Simulation summary

Formula, Space group, Case, Method, Remark, Result
V2NiSi2, #12, "Cu on the Ni site (Cu_Ni), 1 of 6 replaced", DFT-HSE06, -, average DOS within approximately ±0.4 eV of the Fermi level 0.362 states/eV per atom
Cs3MnO3, #1, "Sr on the Cs site (Sr_Cs) (5-fold site), 1 of 12 replaced", DFT-r2SCAN, -, lattice parameter a 7.127 Å; lattice parameter b 7.216 Å; c lattice constant 7.237 Å; mean distance between the dopant and its 5 nearest neighbours 2.547 Å; atomic volume change ΔΩ/Ω_0 -1.703 %
CaAl3Ge, #1, "neutral Al-on-Ge antisite defect (Al_Ge), vs. pure elements, 25 atoms/cell", DFT-HSE06, doubtful: it includes the strain energy of another functional's geometry, E_f 0.19 eV
TiPdZn2, #216, "neutral Ti vacancy (V_Ti), vs. pure elements, 32 atoms/cell", PET-MAD-S 1.6 (machine-learned potential), -, E_f 0.79 eV
strontium orthogermanate, #40, "La on the Sr site (La_Sr) (15-fold site), 1 of 8 replaced", DFT-PBEsol, -, net spin magnetization integrated over the cell 1 μB; maximum spin magnetic moment on a single atom 0.156 μB
Co2FeSi, Fm-3m, "Zn substituting for Si, 1 in 8", DFT-PBEsol, -, average DOS within approximately ±0.4 eV of the Fermi level 0.965 states/eV per atom; spin polarisation of the electronic states near the Fermi level -60.56 %; net spin magnetization integrated over the cell 42.43 μB; maximum spin magnetic moment on a single atom 2.765 μB
Sc2ZrO, #65, "(100) facet, film thickness 4.8 Å", DFT-r2SCAN, -, WF 3.48 eV
PtIn5, #140, "(110) facet, film thickness 7.0 Å", DFT-HSE06, doubtful: it includes the strain energy of another functional's geometry, specific surface energy 0.56 J/m²
Zr4Co, #72, "(010) facet, film thickness 18.9 Å", DFT (LDA), -, calculated E_g 0.00 eV
Cr2Ag2SbS6, C2/m, "(010) surface, 10.7 Å film", PBEsol+U+SOC, -, maximum spin magnetic moment on a single atom 3.098 μB; max. abs. orbital moment on a single atom 0.027 μB
FePt2Ni5, #65, "neutral Ni vacancy (V_Ni) (site 3 of 3), 32-atom simulation cell", DFT-PBEsol, -, average DOS within approximately ±0.4 eV of the Fermi level 1.209 states/eV per atom; spin polarisation of the electronic states near the Fermi level -38.41 %; net spin magnetization integrated over the cell 26.31 μB; maximum spin magnetic moment on a single atom 2.990 μB
ZrMo3S5Te3, #156, "Se on the S site (Se_S) (site 4 of 5), 1 of 20 replaced", optB86b-vdW, doubtful: it includes the strain energy of another functional's geometry, energy of substitution 0.70 eV
SrPd4Si2, #136, "(001) facet, film thickness 9.4 Å", DFT (LDA), -, calculated E_g 0.00 eV
CuNiO2, #98, -, MACE-MPA-0 (machine-learned potential), -, energy relative to the composition-weighted average of CuO and NiO in their P42/mmc forms -34.49 meV/atom
BaMnWO6, #149, "(11-20) facet, film thickness 10.2 Å", LDA+U, doubtful: it includes the strain energy of another functional's geometry, specific surface energy 1.15 J/m²
Ti3Pt2NiGe3, #44, "Al on the Ge site (Al_Ge) (next to 2 Ni, 2 Pt and 6 Ti), 1 of 12 replaced", DFT-PBEsol, -, energy of substitution 0.84 eV
Sc4Ru3Fe, I4/mmm, -, MACE-MPA-0 (machine-learned potential), -, B_0 131 GPa
Ti4TaRu, #12, "(110) facet, film thickness 11.6 Å", DFT-HSE06, -, WF 3.36 eV
ZrMo2O8, C2/m, "Sc substituting for Zr, 1 in 4", DFT-HSE06, "doubtful: the k-mesh, or the interpolation on it, may be too coarse", calculated widest band gap in the vicinity of the Fermi level 4.235 eV; calculated E_gap (HOMO-LUMO) 0.214 eV
La2PdO2, I4/mmm, "(100) surface, 5.9 Å film", vdW-DF2, -, WF 3.22 eV
Cu3Au-type VIr3, -, -, DFT-PBEsol, -, average DOS within approximately ±0.2 eV of the Fermi level 0.563 states/eV per atom; mean Fermi speed 4.709 10⁵ m/s
Ba2InO4, I4/mmm, "(001) surface, 13.1 Å film", mBEEF, -, WF 4.30 eV
Ca2Zn3Al, Cm, -, MACE-MPA-0 (machine-learned potential), without LO-TO splitting, highest optical phonon frequency at Γ 226 cm^-1
Ca3Ag7Zn2, #12, -, DFT-r2SCAN, -, average DOS within approximately ±0.4 eV of the Fermi level 0.460 states/eV per atom